- InN₂Sc [I4₁/amd], (001)-oriented surface, t_film = 6.8 Å: DFT (PBEsol) ionization potential 3.89 eV
- chalcopyrite zinc tin arsenide [I-42d], (110)-oriented surface, t_film = 4.1 Å: WC ionization potential 5.15 eV
- CuPt-ordered AsGa₂P [R3m], (11-20)-oriented surface, t_film = 11.8 Å: DFT (PBE) ionization potential 5.12 eV
- Ga2TeSe [Cm], sheet, 1 layer: PBE+D3(BJ) (remark: doubtful) ionization potential 5.28 eV
- AgBP₂S₆ [C2], atomically thin sheet, 2L: rVV10 ionization potential 5.82 eV
- WSe2, neutral W-on-Se antisite in a sheet, 36-atom cell: HSE06 hybrid DFT (remark: doubtful) ionization potential 4.81 eV
- In₂N₅Sc₃ [Immm], (010)-oriented surface, t_film = 9.1 Å: DFT (PBEsol) ionization potential 4.04 eV
- antimony telluride (Sb₂Te₃) [R-3m], atomically thin sheet, 1-layer: PBEsol+D3(BJ) ionization potential 4.80 eV
- strontium hydride bromide (SrHBr) [P4/nmm], (100)-oriented surface, t_film = 8.4 Å: HSE06@PBE ionization potential 6.14 eV
- C₆Ge₂SiSn₃ [Cm], (010)-oriented surface, t_film = 15.3 Å: HSE06@PBE ionization potential 5.49 eV
- rock salt sodium bromide, (001)-oriented surface, t_film = 14.8 Å: DFT (PBEsol) ionization potential 6.36 eV
- platinum diselenide (PtSe₂), atomically thin sheet: DFT (PBEsol) ionization potential 5.73 eV